First-principles data

Within r2SCAN+rVV10, the reaction C3H9Si* + NH3 → C3H11NSi + H* at a full inhibitor layer of (dimethylamino)trimethylsilane (bound by SiMe3(NMe2) + H* → SiC3H9* + C2H7N; 2.8 per nm²) on amorphous SiO$_{2}$ surface with an OH density of 4.1 nm⁻² (1.45 nm² surface unit cell) (remark: one patch of a glass that a learned potential made; the slab has a lower form) is found to have a net Bader charge of the reacting O atom at the TS of -1.61 e, a net Bader charge of the reacting Si atom at the TS of 3.00 e, a net Bader charge of the reacting N atom at the TS of -1.29 e and a net Bader charge of the reacting H atom at the TS of 0.44 e.
the gas-phase dissociation Nb(NMe2)5⁺ → Nb(NMe2)4⁺ + NMe2 was studied in ωB97M-V//ωB97X-D3(BJ) (remark: not checked against measurements), where its dissociation energy D_0 equals 0.90 eV.
the step CH$_{3}$OH* + F* → CH$_{3}$O* + HF* on Mo(110) with a preadsorbed F coverage of 7.1 nm⁻² (1.12 nm² surface supercell) was studied in harmonic transition-state theory on RPBE//rev-vdW-DF2 (remark: the layer rearranges into a higher form than its reference, and a lower one may exist; an adsorbed state may be short-lived), where its log10 k$_{b}$ (s⁻¹ per site, unit coverages) at 300 °C equals 12.6.
Within PBE0-D3(BJ), the gas-phase reaction HfCl3(OtBu) → HfCl3(OH) + Me2C=CH2 is found to have an absolute wavenumber of the transition state's imaginary normal mode of 759 1/cm, a d(C-H) of the breaking bond in the transition state of 1.175 Å, a d(O-C) of the breaking bond in the transition state of 2.440 Å and an O-H distance of the forming bond at the TS of 1.638 Å.